Crystal	Symmetry	Method	Result
Sr$_4$Mn$_3$O$_{10}$ (strontium manganese oxide)	No. 139	HSE06	largest unsigned sphere-projected magnetic moment among manganese sites 2.57 Bohr magnetons
Ra$_2$UTiO$_6$ (radium uranium titanium oxide)	No. 139	HSE06	largest unsigned sphere-projected magnetic moment among uranium sites 0.88 Bohr magnetons; largest unsigned sphere-projected magnetic moment among titanium sites 0.68 Bohr magnetons